Simulation summary

[r2SCAN] tetragonal YFeSi [P4/nmm, No. 129]: net magnetic moment = 1.0 μB per atom
[r2SCAN+rVV10] CuTiSbS4 [I-42d]: net magnetic moment = 0.0 μB per atom
[r2SCAN] HfPtGe [Pnma]: net magnetic moment = 0.0 μB per atom
[r2SCAN] rhombohedral CuVO₂ [R-3m, No. 166] (remark: the magnetic order is undecided): net magnetic moment = 0.0 μB per atom
[r2SCAN+rVV10] trigonal Bi₂B₉SeS₈ [P-3m1, No. 164]: net magnetic moment = 0.0 μB per atom
[r2SCAN] tetragonal RuSi₃ [I4/mmm, No. 139]: net magnetic moment = 0.0 μB per atom
[r2SCAN+rVV10] orthorhombic CaV₂O₆ [Cmce, No. 64]: net magnetic moment = 0.0 μB per atom
[r2SCAN+U] orthorhombic CoHf₂O₅ [Cmc2₁, No. 36] (remark: the magnetic order is undecided): net magnetic moment = 0.1 μB per atom
[r2SCAN] rhombohedral Sc₂AlN₃ [R3m, No. 160]: net magnetic moment = 0.0 μB per atom
[r2SCAN+rVV10] monoclinic AlNbMoO₇ [P2/c, No. 13]: net magnetic moment = 0.0 μB per atom
[r2SCAN] orthorhombic BaC₂ [Cmce, No. 64]: net magnetic moment = 0.0 μB per atom
[r2SCAN] cubic GeS₂ [Fd-3m, No. 227]: net magnetic moment = 0.0 μB per atom
[r2SCAN] tetragonal Fe₂AlSn [P4/nmm, No. 129] (remark: the magnetic order is undecided): net magnetic moment = 1.2 μB per atom
[r2SCAN+U] LuTiO3 [Pnma]: net magnetic moment = 0.2 μB per atom
[r2SCAN] orthorhombic W₉C [Pmn2₁, No. 31]: net magnetic moment = 0.0 μB per atom
[r2SCAN+U] orthorhombic Fe₃ScO₆ [Pna2₁, No. 33]: net magnetic moment = 0.0 μB per atom
[r2SCAN] Cr7Ge [Im-3m]: net magnetic moment = 0.3 μB per atom
[r2SCAN] orthorhombic CoVWN₄ [Imm2, No. 44]: net magnetic moment = 0.3 μB per atom
[r2SCAN] Co2VSi [P63/mmc] (remark: the magnetic order is undecided): net magnetic moment = 0.0 μB per atom
[r2SCAN+U+rVV10] orthorhombic (H₃O)Fe₂O(AsF₆)₄F [Pmn2₁, No. 31]: net magnetic moment = 0.0 μB per atom
[r2SCAN] orthorhombic LaGa₃O₆ [Pbca, No. 61]: net magnetic moment = 0.0 μB per atom
[r2SCAN+rVV10] rock-salt ScAs [Fm-3m, No. 225]: net magnetic moment = 0.0 μB per atom
[r2SCAN] rhombohedral Fe₃RhSi₄ [R3, No. 146] (remark: the magnetic order is undecided): net magnetic moment = 0.4 μB per atom
[r2SCAN+rVV10] Cr2WSe5 [P-3] (remark: the magnetic order is undecided): net magnetic moment = 0.8 μB per atom